Calculated properties

fluorinated m-HfO2(-111), F areal density 18.3 × 10¹⁴ cm⁻², ligand transfer F* + AlCl(CH3)2 → Cl* + AlF(CH3)2, which hands Cl to a top Hf atom (originally bonded to 5 F and 3 O), lateral cell area of 1.31 nm² | ωB97M-V//r2SCAN+rVV10 (remark: r2SCAN+rVV10 missed its lab check on barriers; a lower path may exist; the ligand ends on another atom; the starting site has a lower form; the surface is metastable, as it has a lower form) | max_(i<j) (Ej − Ei) along the reaction path, including desorption: 1.61 eV
AsH3 on hydroxylated monoclinic ZrO2(-111) with 4.5 bridging OH per nm², intact molecule, surface coverage 0.75 nm^-2 | rev-vdW-DF2//r2SCAN+rVV10 (remark: not checked against measurements) | E_slab+ads − E_slab − E_ads,free: -0.44 eV
Mo(110), with half a layer of O in threefold hollows (2×1), inhibitor layer of butanethiol (bound by BuSH → C4H9S* + ½ H2), 1.82 nm² cell | rev-vdW-DF2//r2SCAN+rVV10 (remark: r2SCAN+rVV10 missed its lab check on layers' densities and losses) | coverage-dependent reaction energy per added molecule (0 to 0.6 molecules per nm²): -2.04 eV | coverage-dependent reaction energy per added molecule (0.6 to 1.1 molecules per nm²): -2.00 eV | coverage-dependent reaction energy per added molecule (1.1 to 1.7 molecules per nm²): -1.94 eV | coverage-dependent reaction energy per added molecule (1.7 to 2.2 molecules per nm²): -1.92 eV | coverage-dependent reaction energy per added molecule (2.2 to 2.8 molecules per nm²): -2.02 eV | coverage-dependent reaction energy per added molecule (2.8 to 3.3 molecules per nm²): -1.72 eV
SiCl4 adsorbate on a clean TiO2(101) substrate (anatase phase), coverage 0.86 per nm², reacted: split into SiCl3 (on O and Ti) and Cl (on Ti), 1 Si-Cl bond opened | HSE06-D3//r2SCAN+rVV10 (remark: not checked against measurements; other products may be lower) | reactive adsorption energy from the gas (negative if exothermic): -1.81 eV
amorphous InGaZnO4 (cooled at 270 K/ps), Ga atom (with a share of the trapped electrons; neighbours O at 1.86, 1.93 and 1.97 Å; nearest metal In at 2.60 Å; 2.41 Å from the defect) at an O vacancy holding one H (charge -1; as H on metal; the missing O was bonded to 1 In, 1 Ga and 2 Zn; nearest metals Ga at 1.9 Å, Zn at 2.1 Å, In at 2.3 Å, Ga at 2.4 Å and Zn at 2.5 Å) | r²SCAN (remark: not checked against measurements; a learned potential made the glass; metals trap two of the electrons, and in HSE06 such forms are almost never as stable as charge +1; without the cell's charged background, about 0.2 eV higher per unit of positive charge; with the core hole its sign may differ) | Ga 1s BE shift (initial state only) vs. mean Ga BE of the defect-free film: -0.12 eV | Ga 1s BE shift (initial state only, same atom, defective minus pristine): 0.01 eV
gallium monoarsenide, O–vacancy complex (O_As–V_Ga), charge -1, spin 1/2, about Cs symmetry, nucleus: As with 4 Ga at 2.45 to 2.47 Å, 4.16 Å from the atom with the most spin, mean of 2 alike, the higher in isotropic coupling's size of 2 such | DD-PBE0 on HSE06 geometries | Voronoi atomic spin population ρ: 0.026 electrons
germanium, substitutional O atom (O_Ge) | DD-RSH-CAM (remark: a charge may not be stable; a further charge may be stable; this method missed its lab check) | q_min (lowest stable charge state): -2 e
neutral Na atom interacting with a neutral Mg atom in vacuum, lowest electronic state found, classical scattering, repulsive part of the potential, vs. center-of-mass energy | scalar-relativistic LDA (remark: not checked against measurements) | transport cross-section σtr at E = 100 eV: 2.29 Å² | transport cross-section σtr at E = 300 eV: 1.25 Å² | transport cross-section σtr at E = 1000 eV: 0.495 Å² | transport cross-section σtr at E = 3000 eV: 0.198 Å²
the reactant complex of the gas-phase reaction MoO2Br2 + cyclo[OSiH2OSiH2] → MoO2(OSiH2OSiH2Br)Br, singlet; second reactant: a molecular model of a siloxane ring of two Si; surface modeled: silica | PBE0-D3(BJ)//ωB97X-D3(BJ) (remark: not checked against measurements) | 298 K enthalpy referenced to the isolated reactants: -52.0 kJ/mol
substitutional F at the Ta site 3.3 Å below the Si-terminated TaSi2(10-12) surface, F shifts off the site during geometry optimization | rev-vdW-DF2 (remark: a host atom moved far off its site; metastable, as the impurity lies lower away from the site) | height h of F above the top atoms of the bare surface: -2.23 Å | off-site displacement of F: 1.38 Å | d_min(F–Si): 1.82 Å | q_Bader(F): -0.89 e | maximum host-atom displacement: 1.39 Å
5-layer stack of WSe2 in AbA BaB CbC BaB AbA stacking, stacking written from the bottom layer up, anion sites capitalized | HSE06-D3(BJ) on r2SCAN+rVV10 geometries (remark: not checked against measurements) | potential step (top vacuum minus bottom vacuum): -0.1 mV | out-of-plane polarization P_2D (positive upward): -0.001 pC/m
diamond cubic Si (Fd-3m), Au on Si's site next to interstitial C, charge -2, spin 1/2, about Cs symmetry, nucleus: Si with 4 Si at 2.30 to 2.36 Å, 3.35 Å from the atom with the most spin, mean of 2 alike | HSE06 (remark: the isotropic part lacks core polarization) | smallest-magnitude principal value of the ²⁹Si hyperfine tensor: -40.9 MHz | ²⁹Si hyperfine parameter A2 (principal values ordered by magnitude): -41.7 MHz | ²⁹Si HF tensor principal value Aii (largest in magnitude): -59.2 MHz